## pristine (10-10)-oriented slab of wurtzite-phase ZnO, F atom (bonded to 3 Zn of the surface) of the adsorbed product of the step WF5* → WF4* + F* (earlier: WF6 dissociates at its bond to F), adsorbate coverage of 0.75 per nm²
r2SCAN+rVV10 results
remark: the product may have lower forms
shortest bond length F-Zn (to the surface): 1.97 Å
longest bond length F-Zn (to the surface): 2.10 Å
height above the adsorbate-free surface's top heavy atom: -0.4 Å